Density: calculated and measured

YbB4 (P4/mbm)
- expt.: 7.31 g/cm³ (tetragonal)
- expt.: 7.306 g/cm³ (X-ray density)
- expt.: 7.24 g/cm³ (tetragonal, theoretical (X-ray) density)
- calculated, r²SCAN: 7.15 g/cm³
- calculated, r2SCAN+rVV10: 7.19 g/cm³

K2CO3 (P21/c)
- expt.: 2.428 g/cm³ (monoclinic, 292 K)
- calculated, r²SCAN: 2.47 g/cm³
- calculated, r2SCANh: 2.48 g/cm³
- calculated, r2SCAN+rVV10: 2.55 g/cm³

Ir2S3 (Pbcn)
- expt.: 10.2 g/cm³
- calculated, r2SCAN+rVV10: 10.19 g/cm³
- calculated, PBEsol: 10.33 g/cm³
- calculated, r²SCAN: 10.1 g/cm³

K2MnF6 (P-3m1)
- expt.: 3.125 g/cm³ (trigonal, K2GeF6 type, X-ray diffraction)
- calculated, r2SCAN+U: 3.28 g/cm³
- calculated, r²SCAN: 3.29 g/cm³